Calculated properties

At the PBE0-D3(BJ)/SMD//B3LYP-D4 level, the aqueous cleavage of the Ge-O bond of Ge(GeH3)3-OGeH3 (a cluster model of germanium's native oxide) by H2O2 (keeping its O-O bond) (3 added explicit waters, c(etchant) = 1 mol/L, associative path instead of the lowest path located) (remark: this method missed its lab check; rough, as a constrained structure stands in for a saddle) shows a Gibbs free energy barrier at 25 °C (largest rise from the reactants or any preceding minimum) of 113.5 kJ mol⁻¹.
At the ωB97M-V/SMD//B3LYP-D4 level, the aqueous cleavage of the Si-O bond of Si(OSiH3)(CH3)2-OSiH3 (a cluster model of a low-k organosilicate) by H2PO4⁻ (3 further explicit waters, etchant at 1 mol/L, associative path) (remark: this method missed its lab check) shows a Gibbs free energy barrier at 25 °C (largest rise from the reactants or any preceding minimum) of 86.7 kJ mol⁻¹, a decadic logarithm of the Eyring–Polanyi rate per bond in s⁻¹ at 25 °C with etchant at 1 mol dm⁻³ of -2.4 and a per-bond log_10(k_TST/L mol⁻¹ s⁻¹) at 25 °C in the dilute limit of -2.4.
At the ωB97M-V/C-PCM//B3LYP-D4 level, H₃O⁺-assisted hydrolysis of Ge(OGeH₃)(OH)₂–OGeH₃ (a cluster mimicking GeO₂) at the Ge–O bond in water (3 added explicit waters, c(etchant) = 1 mol/L, associative path instead of the lowest path located) (remark: this method missed its lab check; probably too high, as the hydronium must stay beside the bond) shows a Gibbs free energy barrier at 25 °C (largest rise from the reactants or any preceding minimum) of 53.1 kJ mol⁻¹.
According to PBE0-D3(BJ)/SMD//B3LYP-D4, the aqueous cleavage of the Ge-Ge bond of GeH-Ge at a corner of a ten-atom cage cut from germanium and capped with H, as on a (111) face (a cluster model of germanium) by F⁻ (with 3 extra water molecules treated explicitly, 1 mol L⁻¹ etchant, direct pathway involving no adduct) (remark: this method missed its lab check; ωB97M-V's barriers for Ge and SiGe are far above those from measured etch rates) has a Gibbs free energy barrier at 25 °C (largest rise from the reactants or any preceding minimum) of 167.9 kJ mol⁻¹ and a decadic logarithm of the Eyring–Polanyi rate per bond in s⁻¹ at 25 °C with etchant at 1 mol dm⁻³ of -16.6.